Compound, System, Method, Remark, Initial-state O 1s core-level shift (CLS) from the mean O binding energy in the defect-free film [eV], Initial-state oxygen 1s core-electron binding energy minus that of the same atom without the defect [eV]
amorphous indium gallium zinc oxide with an atomic ratio of In:Ga:Zn = 2:1:3, "O atom (bonded to 1 In and 2 Ga; to 2 In and 2 Ga without the defect; 2.50 Å from the defect) at an O vacancy holding one H (charge -1; as H on metal; the missing O was bonded to 1 In and 3 Zn; nearest metals In at 1.6 Å, Zn at 2.0 Å, Zn at 2.0 Å, Zn at 2.2 Å and Zn at 3.1 Å)", r2SCAN, "not checked against measurements; a learned potential made the glass; it may ionize in a larger cell; metals trap two of the electrons, and in HSE06 such forms are almost never as stable as charge +1; without the cell's charged background, about 0.2 eV higher per unit of positive charge; with the core hole its sign may differ", 0.35, -0.31